Crystal  Space group  System  experiment  Functional  Remark  Result
RbNaTiO3  C2/c  -  -  DFT-PBEsol  -  formation energy from the elements -2.52 eV/atom
Fe2CoNi  P4/mmm  (110) surface, 8.2 Å thick film  -  DFT-PBEsol  -  net spin moment 2.01 μB per atom
SrAg4PbO4  C2  N replacing O (NO) (3-fold site), 1 of 12 replaced  -  DFT-PBE  -  total spin moment ms of the cell 1 Bohr magnetons; largest on-site spin moment 0.439 Bohr magnetons
RuCoSi2  P21  (100) surface, 4.6 Å thick film  -  optB88-vdW  -  net spin moment 0.00 μB per atom
Zr4Ru2N  Fd-3m  neutral O interstitial, 28-atom cell, from the pure elements  -  PW91  doubtful: it includes the strain energy of another functional's geometry  E_form -4.65 eV
NiFe  Fmmm  neutral Ni vacancy (VNi) (next to 7 Fe and 5 Ni), 32-atom host supercell, Ni-rich regime  -  DFT-PBEsol  -  E_form 1.92 eV
fcc Ag  -  (001) surface, 6.1 Å thick film  -  DFT-PBEsol  -  mean distance to the closest neighbouring atom 2.841 Å; vertical distance between the film's topmost and bottommost nuclei 3.982 Å; minimum interatomic distance 2.841 Å
delta-WN  P-6m2  neutral N vacancy, 36-atom cell  -  DFT-PBE  -  electronic DOS in a window of about ±0.4 eV centered on the Fermi energy 0.478 states/eV per atom
ordered In0.5Ga0.5Se  P-3m1  freestanding sheet, 3-layer slab  -  HSE06@PBE  doubtful  valence band maximum below the vacuum level 5.88 eV
TiAs  P63/mmc  (11-20) surface, 7.2 Å thick film  -  DFT-r2SCAN  -  electronic DOS in a window of about ±0.4 eV centered on the Fermi energy 0.739 states/eV per atom
ordered AlP0.2As0.8  I-4  (100) surface, 17.8 Å thick film  -  DFT-r2SCAN  -  valence band maximum below the vacuum level 4.94 eV
spinel Y2ZnS4  -  neutral S vacancy (VS), vs. pure elements, 28 atoms/cell  -  DFT-r2SCAN  -  E_form 4.31 eV
ordered Sn0.125Ge0.875  Amm2  neutral Sn-on-Ge antisite defect (SnGe) (site 5 of 5), simulation box of 32 atoms  -  DFT-PBEsol  -  mean outward displacement of first-shell atoms from the defect site 0.119 Å; largest displacement of a host atom 0.126 Å
YScInN3  -  (010) slab, approximately 7 Å thick, indexed in the unit cell of the ordered structure  -  DFT (LDA)  -  valence band maximum below the vacuum level 4.33 eV
Sn2S3Se  Ima2  neutral Se interstitial, 24-atom cell, from the pure elements  -  PET-MAD-S 1.6+D3(BJ) (machine-learned potential)  -  E_form 1.82 eV
Ru2PtNi  P3m1  -  -  DFT-PBEsol  -  elastic stiffness constant C13 189.8 GPa; elastic stiffness constant C33 479.7 GPa; elastic stiffness constant C44 82.86 GPa; isotropic Poisson ratio (VRH) 0.329; longitudinal acoustic velocity (polycrystalline average) 5.567 km/s; transverse acoustic velocity vT in polycrystalline form 2.813 km/s
GeSb2Te4  R3m  sheet, 1 layer  -  r2SCAN+rVV10  -  mean distance to the closest neighbouring atom 2.963 Å; out-of-plane distance between the outermost atoms 11.08 Å; a 4.220 Å
NaAg2  Fd-3m  Ti substituting for Na, 1 in 8  -  DFT-PBE  -  a 7.970 Å; average of the 16 shortest interatomic distances from the doping site 3.286 Å; atomic volume change ΔΩ/Ω0 -1.809 %
VS2  P-3m1  freestanding sheet, 4-layer slab  -  r2SCAN+D3(BJ)  -  cleaving energy 0.52 J/m^2
SrSnN2  P4/nmm  (100) surface, 4.0 Å thick film  -  DFT-PBE  -  E_surf 0.69 J/m^2
CoCu  R-3m  (11-20) surface, 6.2 Å film  -  PBE+rVV10L  -  net spin moment 0.86 μB per atom
ordered Hf0.5Zr0.5S1.25Se0.75  Cm  freestanding sheet, 1-layer slab  -  PBE+D3(BJ)  -  formation energy from the elements -1.45 eV/atom
SnHgSeTe  R3m  freestanding sheet, 4-layer slab  -  DFT (LDA)  -  electronic DOS in a window of about ±0.2 eV centered on the Fermi energy 0.174 states/eV per atom
AuCuSn2  P-3m1  (11-20) surface, 8.6 Å film  -  PET-OMAD-S (machine-learned potential)  -  E_surf 0.86 J/m^2
R8 Ge  R-3  (10-10) surface, 3.6 Å thick hydrogen-passivated film  -  DFT-PBEsol  -  surface energy γ relative to the bulk crystal and gas-phase H2 0.316 J/m^2
h-BN-type MgO  -  (11-20) surface, 10.5 Å thick film  MgO (phase not stated): surface energy = 1.2 J/m² (single crystal, effective cleavage initiation energy, approximate mean, precracked and tested at 77 K, double-cantilever beam cleavage)  DFT-PBEsol  -  E_surf 1.24 J/m^2
ZrSi5N8  I-4  neutral N interstitial, 28-atom cell  -  DFT-PBE  -  theoretical maximum gap around the Fermi energy 1.591 eV; theoretical HOMO-LUMO energy gap ΔEHL 0.319 eV
Cr2GaC MAX phase  -  (10-10) surface, 9.8 Å thick film  -  DFT-PBEsol  -  mean distance to the closest neighbouring atom 2.092 Å; vertical distance between the film's topmost and bottommost nuclei 8.977 Å; minimum interatomic distance 1.918 Å
Sn2BiSb3Te8  Pm  freestanding sheet, 2-layer slab  -  DFT (LDA)  -  conduction-band effective mass 0.09 m_e
TiS  P63/mmc  (10-10) surface, 5.5 Å thick film  -  DFT (LDA)  -  E_vac − EF 4.24 eV
InSb3Te6  Cm  freestanding sheet, 1-layer slab  -  PET-OMAD-S (machine-learned potential)  doubtful: it includes the strain energy of another functional's geometry  formation energy from the elements -0.13 eV/atom
Ga2AlAs3  Imm2  (010) surface, 18.1 Å thick film  -  HSE06@PBE  -  valence band maximum below the vacuum level 5.45 eV